Computed values

compound & case & method & remark & result \\
\hline
amorphous Ta2O5 with 4.7 OH per nm² & Si atom (in ClH2Si; bonded to 2 H and Cl, and to O of the surface) of reacted SiH2Cl2 (split into ClH2Si (on O) and Cl (on Ta)), coverage 0.79 per nm² & PBEsol ΔSCF on r²SCAN+rVV10 geometries & not checked against measurements; one small patch, and a learned potential made the glass; the surface is metastable, as it has a lower form; other products may be lower & chemical shift of the silicon 2p3/2 binding energy relative to Si with 2 H and 2 Cl neighbours in SiH2Cl2 vapour -2.16 eV \\
OH-terminated amorphous Al2O3 (7.2 OH nm⁻²) & Si atom (bonded to 2 H and 2 N) of intact adsorbed SiH2(NEt2)2, areal coverage of 0.45 per square nanometer & HSE06 ΔSCF on r²SCAN+rVV10 geometries & not checked against measurements; one small patch, and a learned potential made the glass; the surface is metastable, as it has a lower form & Si 2p3/2 CLS relative to gas-phase SiH2(NEt2)2 reference (Si bonded to 2 H and 2 N) 0.35 eV \\
uncovered (100) face of Si0.5Ge0.5, reconstructed into asymmetric dimers with primitive (2×2) periodicity & Si atom (in SiH3; bonded to 3 H, and to Ge of the surface) of reacted Si2H6 (split into SiH3 (on Si) and SiH3 (on Ge)), areal coverage of 0.82 per square nanometer & PBEsol ΔSCF on r²SCAN+rVV10 geometries & not checked against measurements; one random arrangement of the alloy; other products may be lower & Si 2p3/2 CLS vs. the Si site with 3 H and one Si as bonded neighbors in gas-phase Si2H6 -1.58 eV \\
Ge(100)-(2×1), with one OH and one H on each dimer, and every OH on the same side of the row & Si atom (in HISi; bonded to H and I, and to 2 O of the surface) of reacted SiH2I2 (split into H3IO2Si (with H2O2 from the slab, with no bond to the surface), H (on Ge) and I (on Ge)), coverage 0.78 per nm² & PBEsol ΔSCF on r²SCAN+rVV10 geometries & not checked against measurements; other products may be lower & chemical shift of the silicon 2p3/2 binding energy relative to Si with 2 H and 2 I neighbours in SiH2I2 vapour -1.30 eV \\